Calculated properties

| compound | space group | system | method | result |
|---|---|---|---|---|
| B1 AsY | - | (001) surface, 14.6-Å-thick slab | DFT-PBE | average distance from each atom to its closest neighbor 2.875 angstrom; film thickness t from the outermost nuclear positions 11.80 angstrom; shortest interatomic distance 2.819 angstrom |
| trigonal Al$_2$GaSb$_3$ | No. 156 | (11-20) surface, 4.4-Å-thick slab | DFT-PBEsol | ionization potential 5.04 eV |